crystal  symmetry  system  functional  remark  result
4H-SiC with SiO2 films on its polar faces (model 4)  -  C atom (bonded to 3 Si at 1.78 to 1.79 Å; 2.1 Å from the defect's centre; 3.1 Å into the 4H-SiC from the interface at the C face (000-1) of 4H-SiC) at a Si vacancy (charge -3; spin moment 1 μB; 3.9 Å into the 4H-SiC from the interface at the C face (000-1) of 4H-SiC) in a stack  PBEsol ΔSCF on HSE06 geometries  atoms' shifts narrowly missed their lab check; one small model of the interface  initial-state part of ΔEB(C 1s) w.r.t. the mean EB of interior sites in 4H-SiC with the defect absent -2.34 eV; C 1s final-state shift with respect to the mean line in the interior of pristine 4H-SiC -0.32 eV
isolated system of one neutral zirconium atom and one neutral cesium atom  -  lowest electronic state found, relative to the separated-atom limit  scalar-relativistic Hartree-Fock  not checked against measurements  E_int at R = 0.35 Å 8467.9 eV; E_int at R = 0.4 Å 5819.8 eV; E_int at R = 0.45 Å 4187.4 eV; E_int at R = 0.5 Å 3118.8 eV; E_int at R = 0.6 Å 1808.1 eV; E_int at R = 0.7 Å 1062.6 eV
zinc blende Al0.75Sc0.25N with Lu on 4.17% of the cation sites  -  stress-free, one quasi-random Al34Sc12Lu2N48 cell  LDA  not checked against measurements  unit-cell edge length a 4.486 Å
cubic RuAl  Pm-3m, No. 221  Ta_Al at the (112) APB, R = 1/2[11-1], after in-plane sliding away from the ideal structure  PBEsol on r²SCAN geometries  not checked against measurements; may be too low, as whole planes slid  E_seg at the site nearest the fault plane, negative for binding 0.457 eV; segregation energy at the lowest-energy site near the fault (negative = bound) 0.237 eV
GeSi3  P-4m2  Zn on Ge's site, an ordered alloy  HSE06  -  Zn–Si nearest-neighbour bond length for charge 0 2.34 Å; off-center displacement of Zn (charge state 0) 0.09 Å; Zn–Si nearest-neighbour bond length for charge -1 2.35 Å; off-center displacement of Zn (charge state -1) 0.04 Å; Zn–Si nearest-neighbour bond length for charge -2 2.35 Å; off-center displacement of Zn (charge state -2) 0.01 Å
BaTaSe3  P63/mmc  r2SCAN structure  r²SCAN with spin–orbit coupling + Boltzmann transport with a constant mean free path  the same calculation in r2SCAN missed its lab check; without dispersion, so weakly bound layers or chains may lie too far apart; so anisotropic that a polycrystal's value can lie far from the mean  1/(e·abs(mean RH)) at 295 K 0.241 ×10²² cm⁻³; 295 K Hall mobility per nm of MFP 4.95 cm² V⁻¹ s⁻¹
surface reaction CH3CNC(ads) + O(ads) → CH2CNC(ads) + OH(ads) on Ru(10-15)  -  -  RPBE//rev-vdW-DF2  -  reaction barrier referenced to the separately adsorbed reactants 1.72 eV
unpassivated a-Al2O3 slab without adsorbates  -  reaction Hf(NEtMe)4 → Hf(NEtMe)3* + NEtMe* (Hf(NEtMe)4 = tetrakis(ethylmethylamido)hafnium), 1.11 nm² supercell, gas pressure 10 Pa  transition-state theory on rev-vdW-DF2//r²SCAN+rVV10  this method missed its lab check on sticking probabilities; an unconfirmed saddle; crowded by its periodic images; includes a rearrangement of the surface; one patch of a glass that a learned potential made; the product can fall back, so it assumes a further step that takes 1 s; with estimated vibrations  log₁₀ of the net reaction rate per surface site (s⁻¹) at 150 °C, side reactions ignored -11.3; log₁₀ of the net reaction rate per surface site (s⁻¹) at 250 °C, side reactions ignored -8.9; log₁₀ of the net reaction rate per surface site (s⁻¹) at 350 °C, side reactions ignored -7.2; log₁₀ of the net reaction rate per surface site (s⁻¹) at 450 °C, side reactions ignored -6.1
amorphous InGaZnO4 (cooled at 3 K/ps)  -  Ga atom (bonded to 4 O; 2.72 Å from the defect) at an O vacancy (charge +2; the missing O was bonded to 3 Ga; nearest metals Ga at 1.7 Å, Ga at 2.1 Å, Ga at 2.7 Å, Ga at 2.7 Å and In at 3.3 Å)  HSE06 on r²SCAN geometries  such values missed their lab check; a learned potential made the glass; includes a lasting rearrangement of the glass  ⁷¹Ga NMR quadrupolar coupling parameter C_Q -11.4 MHz
polar orthorhombic (Pca21) Hf0.5Zr0.5O2 with La on 6.25% of the cation sites and compensating vacancies on 1.56% of the O sites  -  (001) film at +1% biaxial strain, one quasi-random Hf15Zr15La2O63 cell  PBEsol  not checked against measurements  average clamped static dielectric constant 26.3; static dielectric constant perpendicular to the film plane at constant strain 27.3; average ion-clamped dielectric constant ε∞ 5.28; static dielectric constant for E ∥ a (long axis), clamped cell 23.0; εb at fixed strain (static) 28.6; low-frequency dielectric constant along [001], the polar axis, at constant strain 27.3
adsorbate-free GaN(10-10)  -  etch step CH3F(g) → CH3 (on 1 N) + F (on 1 Ga) (CH3F breaking its C-F bond), simulation box with 0.99 nm² in-plane area  HSE06-D3(BJ)//r²SCAN+rVV10  not checked against measurements  adsorption energy of the pre-reaction complex (negative if exothermic) -0.58 eV; reaction energy from separated reactants to product -2.89 eV
gaseous BMe2(AsH3)⁻  -  singlet, rearranged, anion of: (arsine)dimethylboron  ωB97X-D3(BJ)  -  zero-point vibrational energy 2.759 eV
Mg-for-Si substitution in the Mo(110)/a-SiO2/Mo(110) stack (excess O: 1.8 nm⁻²)  -  distance to the outermost electrode plane 3.2 Å, interface 1, in am-SiO2, coordination 4 O, sheet density 8.9×10¹³ cm⁻²  PBEsol  one site in one model; includes another atom's leaving its site; includes a wider rearrangement of the stack; not checked against measurements  formation energy at the electrode's Fermi level (against hcp Mg and Si) -2.18 eV
orthorhombic Si2N2O  Cmc2_1, No. 36  fluorine incorporated on the oxygen sublattice adjacent to a vacancy on the nitrogen sublattice (F_{O}–V_{N}), charge -1, spin 1/2, about C1 symmetry, nucleus: Si with 1 O at 1.66 Å, 2 N at 1.78 to 1.81 Å and 1 Si at 2.52 Å, 3.01 Å from the atom with the most spin  r²SCAN on HSE06 geometries  the isotropic part lacks core polarization  isotropic part of the ²⁹Si hyperfine tensor 14.9 MHz; ²⁹Si dipolar hyperfine coupling T (A∥ = a_iso + 2T) -10.0 MHz
monoclinic (P21/c) Hf0.5Zr0.5O2 with Gd on 18.8% of the cation sites and compensating vacancies on 4.69% of the O sites  -  stress-free, one quasi-random Hf13Zr13Gd6O61 cell  LDA  not checked against measurements  shortest pseudocubic lattice parameter 5.152 Å; intermediate edge length of the pseudocubic cell 5.182 Å; longest pseudocubic lattice parameter 5.281 Å
an isolated pair of neutral Si and Tl atoms  -  lowest electronic state found  scalar-relativistic r²SCAN  -  highest occupied molecular orbital energy at a separation of 0.6 Å -2.19 eV; highest occupied molecular orbital energy at a separation of 0.7 Å -3.41 eV; highest occupied molecular orbital energy at a separation of 0.8 Å -7.49 eV; highest occupied molecular orbital energy at a separation of 0.9 Å -6.46 eV; highest occupied molecular orbital energy at a separation of 1 Å -6.11 eV; highest occupied molecular orbital energy at a separation of 1.1 Å -5.75 eV